First-principles data

1. LiAsCO in Cmcm: rVV10 formation energy per atom -0.55 eV per atom
2. TiGaAl2 in I4/mmm: HSE cell volume per atom 15.7 Å^3/atom
3. Hf3Ir6Zn2Ga in Immm: MACE-MPA-0 (machine-learned potential) (remark: without LO-TO splitting) highest optical phonon frequency at Γ 183 cm⁻¹
4. Al7P3As4 in R3m, on the lattice of Ga7P3As4: HSE calculated band-gap energy 1.92 eV
5. Sr2ScAlO6 in Fm-3m: MACE-MPA-0 (machine-learned potential) bulk modulus 135 GPa
6. WV2 in I4_1/amd: GGA-PBEsol calculated band-gap energy 0.00 eV
7. Se2S in C2: HSE06+D3 calculated band-gap energy 2.49 eV
8. Cs2VMnF6 in Fm-3m: SevenNet-0 (machine-learned potential) polycrystalline longitudinal sound velocity 4.327 km/s, polycrystalline transverse sound velocity 2.322 km/s, θD from elastic constants 301.7 K
9. Ga2Al2Te3O3 in Cm: rVV10 (remark: doubtful) density of electronic states g(E) within roughly 0.2 eV on either side of the Fermi level 0.276 states/eV per atom
10. Sc6YGaO12 in R-3: DFT-LDA (remark: doubtful: it includes the strain energy of another functional's geometry) formation energy per atom -3.69 eV per atom
11. Cd5STe4 in I-4: AM05 cell volume per atom 32.1 Å^3/atom
12. LaAuSe2 in Pnnm: HSE calculated minimum direct band gap 2.374 eV